Computed values

1. tetragonal CNO2Y4 (I4/mmm): r2SCAN meta-GGA closest Y–N contact distance 2.42 Å, closest Y–O contact distance 2.43 Å, closest Y–C contact distance 2.45 Å
2. monoclinic Br5LiNp (C2/c): r²SCAN+U closest Li–Br contact distance 2.52 Å, closest Np–Br contact distance 2.74 Å
3. hexagonal C2Nb4PS (P-6m2): r2SCAN meta-GGA closest Nb–C contact distance 2.20 Å, closest Nb–P contact distance 2.58 Å, closest Nb–S contact distance 2.63 Å
4. orthorhombic CInTi4 (Cmcm): r2SCAN meta-GGA closest Ti–C contact distance 2.08 Å, closest Ti–In contact distance 2.97 Å